Computed values

compound & symmetry & method & result \\
\hline
La$_3$N$_5$V & I4/mcm & r2SCAN & mean Bader atomic volume of lanthanum 18.4 Å³; mean Bader atomic volume of vanadium 7.7 Å³; mean Bader atomic volume of nitrogen 14.5 Å³ \\
Cl$_3$InK & P$\bar{3}$ & r²SCAN+rVV10 & mean Bader atomic volume of potassium 21.4 Å³; mean Bader atomic volume of indium 19.7 Å³; mean Bader atomic volume of chlorine 33.7 Å³ \\
VGa & P4/mmm & r2SCAN & mean Bader atomic volume of vanadium 12.0 Å³; mean Bader atomic volume of gallium 16.7 Å³ \\
IrMgPdY & F$\bar{4}$3m & r2SCAN & mean Bader atomic volume of yttrium 13.5 Å³; mean Bader atomic volume of magnesium 5.8 Å³; mean Bader atomic volume of iridium 29.6 Å³; mean Bader atomic volume of palladium 23.5 Å³ \\
YMgIr & Pnma & r2SCAN & mean Bader atomic volume of yttrium 15.8 Å³; mean Bader atomic volume of magnesium 6.5 Å³; mean Bader atomic volume of iridium 39.0 Å³ \\
lithium bisulfide & Ama2 & r2SCAN & mean Bader atomic volume of lithium 3.8 Å³; mean Bader atomic volume of hydrogen 7.1 Å³; mean Bader atomic volume of sulfur 36.3 Å³ \\
iron(III) oxyfluoride & P2$_1$/c & r²SCAN+U & mean Bader atomic volume of iron 7.8 Å³; mean Bader atomic volume of oxygen 12.7 Å³; mean Bader atomic volume of fluorine 12.4 Å³ \\
PSe$_3$Y$_4$ & I4/mmm & r2SCAN & mean Bader atomic volume of yttrium 15.9 Å³; mean Bader atomic volume of phosphorus 31.8 Å³; mean Bader atomic volume of selenium 31.4 Å³ \\
C$_{14}$H$_{13}$N$_3$O$_7$ & P$\bar{1}$ & r²SCAN+rVV10 & mean Bader atomic volume of carbon 9.7 Å³; mean Bader atomic volume of hydrogen 4.9 Å³; mean Bader atomic volume of oxygen 16.1 Å³; mean Bader atomic volume of nitrogen 8.6 Å³ \\
Ca$_3$PdSb$_2$ & Pnma & r²SCAN+rVV10 & mean Bader atomic volume of calcium 15.4 Å³; mean Bader atomic volume of palladium 27.2 Å³; mean Bader atomic volume of antimony 45.6 Å³ \\
Ge$_4$NiPd$_2$ & R$\bar{3}$m & r2SCAN & mean Bader atomic volume of nickel 12.3 Å³; mean Bader atomic volume of palladium 18.0 Å³; mean Bader atomic volume of germanium 16.6 Å³ \\
CuPt$_5$ & Cmmm & r2SCAN & mean Bader atomic volume of platinum 15.7 Å³; mean Bader atomic volume of copper 9.8 Å³ \\
GaInTe & P3m1 & r²SCAN+rVV10 & mean Bader atomic volume of indium 25.0 Å³; mean Bader atomic volume of gallium 20.6 Å³; mean Bader atomic volume of tellurium 34.8 Å³ \\
AgCaO$_2$ & C2/m & r2SCAN & mean Bader atomic volume of silver 15.9 Å³; mean Bader atomic volume of calcium 11.5 Å³; mean Bader atomic volume of oxygen 13.0 Å³ \\
Pd2Au3Sn2 & C2/m & r2SCAN & mean Bader atomic volume of palladium 17.5 Å³; mean Bader atomic volume of gold 19.6 Å³; mean Bader atomic volume of tin 16.9 Å³ \\
Ca$_6$NOSb$_2$ & Fm$\bar{3}$m & r2SCAN & mean Bader atomic volume of calcium 14.3 Å³; mean Bader atomic volume of antimony 50.9 Å³; mean Bader atomic volume of oxygen 16.6 Å³; mean Bader atomic volume of nitrogen 18.8 Å³ \\